First-principles data

We ran EAM (force field) on Ta2WMo3(010) surface (space group Amm2) (6.9 Å film) and found that its surface energy is 2.20 J/m2.
When Pb4S2SeTe(11-20) surface (space group R3m) (11.0 Å film) is calculated with r2SCAN0, the conduction band minimum below the vacuum level is 3.41 eV.
We ran HSE06@PBE on cubic thallous iodide(110) surface (11.9 Å film) and found that its conduction band minimum below the vacuum level is 3.55 eV. As measured, TlI (Cmcm) has an electron affinity of 3 eV.
We ran PET-MAD-S 1.6 (machine-learned potential) on a sheet of BiSbTe3 (space group R3m) (1 layer) (remark: doubtful: it includes the strain energy of another functional's geometry) and found that its formation energy per atom is -0.19 eV per atom.
When the (10-10) surface of V2AlC MAX phase (space group P63/mmc) (12.6 Å film) is calculated with GGA-PBE, the average nearest-neighbor distance is 2.173 Å, the height difference between the highest and lowest nuclei in the film is 11.61 Å and the minimum nearest-neighbour distance is 1.950 Å.
When the (10-10) surface of Mg6S3Te2Se (space group P31m) (6.4 Å film) is calculated with PBEsol+D3(BJ), the conduction band minimum below the vacuum level is 3.29 eV.
We ran GGA-PBEsol on NaLi3I4 (space group Pm-3m) and found that its transverse sound velocity vt of the polycrystalline aggregate is 1.761 km/s and its Debye temperature (elastic) is 192.3 K.
We ran PET-OMat-S (machine-learned potential) on a neutral Ga-on-Sb antisite (GaSb) (site 1 of 2) in Ga3AsSb2 (space group P3m1) (24-atom cell, from the pure elements) and found that its E_form is 1.02 eV.
When the (11-20) surface of Pb2STe (space group R-3m) (8.9 Å film) is calculated with GGA-PBEsol, the ionization potential (IP) is 4.70 eV.
We ran SevenNet-l3i5+D3(BJ) (machine-learned potential) on BaSrF2Cl2 (space group Imma) and found that its transverse sound velocity vt of the polycrystalline aggregate is 2.131 km/s and its Debye temperature (elastic) is 254.4 K.
We ran PBE0@PBE on carbon(111) surface (space group Fd-3m) (4.1 Å film, hydrogen-capped) and found that its ionization potential (IP) is 5.07 eV.
When RuCo5Ni(010) surface (space group Cm) (3.8 Å film) is calculated with GGA-PBE, the surface energy is 2.44 J/m2.
We ran DFT-LDA on Zn incorporated on the Al sublattice (ZnAl) in TiWAlC (space group P-3m1) (25% Zn) and found that its a-axis length is 2.984 Å, its unit-cell edge length c is 13.39 Å, its average distance from the dopant site to its 12 nearest neighbors is 2.871 Å and its lattice volume change on a per-atom basis is -0.361 %.
We ran PET-OMAD-S (machine-learned potential) on B2 ruthenium monoaluminide (space group Pm-3m) and found that its speed of sound (longitudinal, polycrystalline) is 6.447 km/s, its transverse sound velocity vt of the polycrystalline aggregate is 3.493 km/s and its Debye temperature (elastic) is 491.6 K.
When WMoO6 (space group Pm) is calculated with DFT-LDA (remark: doubtful), the CBM effective mass is 0.70 m0.
When Na2LiN3C3O3 (space group Cm) is calculated with HSE06@PBE, the computed max. energy gap near EF is 5.930 eV and the computed energy gap between occupied and unoccupied states is 5.930 eV.